Calculated properties

Compound	System	Functional	Remark	E_vac(with adsorbate) − E_vac(without adsorbate) [eV]
dried amorphous SiO2, with strained, exposed Si and 1.4 free OH per nm²	intact adsorbed AlCl3, coverage 0.69 per nm²	r2SCAN on r2SCAN+rVV10 geometries	one small patch, and a learned potential made the glass; the surface is metastable, as it has a lower form; at best metastable, as a reacted form is lower	0.40
amorphous Al2O3 bearing 7.2 OH groups per square nanometer	intact adsorbed SiMe2(NMe2)2, coverage 0.90 per nm²	r2SCAN on r2SCAN+rVV10 geometries	one small patch, and a learned potential made the glass; the surface is metastable, as it has a lower form	-1.07